| Compound | Symmetry | Method | Result |
|---|---|---|---|
| La6Ge2VS14 | P3 | r2SCAN shifted to the HSE06 gap | calculated onset above band gap 0.22 eV; onset of direct absorption at 10 per μm 4.06 eV; direct absorption at 589 nm 0.00 per μm; efficiency of an ideal solar cell 0.5 μm thick by direct absorption 11.6 % |
| Na2HgIn2Br6 | C2/m | r2SCAN+rVV10 shifted to the HSE06 gap | calculated onset above band gap 0.32 eV; onset of direct absorption at 10 per μm 3.79 eV; direct absorption at 589 nm 0.00 per μm; efficiency of an ideal solar cell 0.5 μm thick by direct absorption 6.0 % |
| Cs4PtS | P4/mmm | r2SCAN shifted to the HSE06 gap | calculated onset above band gap 0.33 eV; onset of direct absorption at 10 per μm 3.18 eV; direct absorption at 589 nm 0.00 per μm; efficiency of an ideal solar cell 0.5 μm thick by direct absorption 12.8 % |
| MgZnTe2 | Pmc21 | r2SCAN+rVV10 shifted to the HSE06 gap | calculated onset above band gap 0.07 eV; onset of direct absorption at 10 per μm 3.73 eV; direct absorption at 589 nm 0.00 per μm; efficiency of an ideal solar cell 0.5 μm thick by direct absorption 9.2 % |
| Tl3La2BiSe6 | C2/m | r2SCAN shifted to the HSE06 gap with spin–orbit coupling | calculated onset above band gap 0.76 eV; onset of direct absorption at 10 per μm 1.98 eV; direct absorption at 589 nm 18 per μm; efficiency of an ideal solar cell 0.5 μm thick by direct absorption 13.3 % |
| Ba2BeZrS5 | Cmc21 | r2SCAN+rVV10 shifted to the HSE06 gap | calculated onset above band gap 0.80 eV; onset of direct absorption at 10 per μm 3.21 eV; direct absorption at 589 nm 0.21 per μm; efficiency of an ideal solar cell 0.5 μm thick by direct absorption 11.8 % |
| Cs3TlCu2Br8 | P-3m1 | r2SCAN+rVV10 shifted to the HSE06 gap | calculated onset above band gap 0.13 eV; onset of direct absorption at 10 per μm 0.70 eV; direct absorption at 589 nm 15 per μm; efficiency of an ideal solar cell 0.5 μm thick by direct absorption 11.5 % |
| Li5FeBr8 | Cmmm | r2SCAN+U shifted to the HSE06 gap | calculated onset above band gap 0.07 eV; onset of direct absorption at 10 per μm 2.87 eV; direct absorption at 589 nm 0.00 per μm; efficiency of an ideal solar cell 0.5 μm thick by direct absorption 8.6 % |
| Ag3PdF7 | Cm | r2SCAN shifted to the HSE06 gap | calculated onset above band gap 0.02 eV; onset of direct absorption at 10 per μm 1.93 eV; efficiency of an ideal solar cell 0.5 μm thick by direct absorption 26.7 % |
| RbTlO | C2/m | r2SCAN+rVV10 shifted to the HSE06 gap | calculated onset above band gap 0.66 eV; onset of direct absorption at 10 per μm 3.30 eV; direct absorption at 589 nm 0.00 per μm; efficiency of an ideal solar cell 0.5 μm thick by direct absorption 7.1 % |
| CdInPuBr6 | P-31c | r2SCAN+rVV10 shifted to the HSE06 gap | calculated onset above band gap 0.17 eV; onset of direct absorption at 10 per μm 4.59 eV; direct absorption at 589 nm 0.00 per μm; efficiency of an ideal solar cell 0.5 μm thick by direct absorption 6.3 % |
| Ba4BiTe2Br | I4/mmm | r2SCAN shifted to the HSE06 gap with spin–orbit coupling | calculated onset above band gap 0.17 eV; onset of direct absorption at 10 per μm 2.11 eV; direct absorption at 589 nm 9.9 per μm; efficiency of an ideal solar cell 0.5 μm thick by direct absorption 17.9 % |
| CsV(PO4)2 | C2/m | r2SCAN shifted to the HSE06 gap | calculated onset above band gap 0.24 eV; onset of direct absorption at 10 per μm 2.70 eV; direct absorption at 589 nm 0.00 per μm; efficiency of an ideal solar cell 0.5 μm thick by direct absorption 12.0 % |
| PaTeI2 | Cm | r2SCAN+rVV10 shifted to the HSE06 gap | calculated onset above band gap 0.07 eV; onset of direct absorption at 10 per μm 0.79 eV; direct absorption at 589 nm 18 per μm; efficiency of an ideal solar cell 0.5 μm thick by direct absorption 12.4 % |
| ScPaTe4 | C2/m | r2SCAN+rVV10 shifted to the HSE06 gap | calculated onset above band gap 0.33 eV; onset of direct absorption at 10 per μm 2.10 eV; direct absorption at 589 nm 10 per μm; efficiency of an ideal solar cell 0.5 μm thick by direct absorption 22.7 % |
| RbRhF5 | Imma | r2SCAN shifted to the HSE06 gap | calculated onset above band gap 0.66 eV; onset of direct absorption at 10 per μm 3.38 eV; direct absorption at 589 nm 0.00 per μm; efficiency of an ideal solar cell 0.5 μm thick by direct absorption 2.2 % |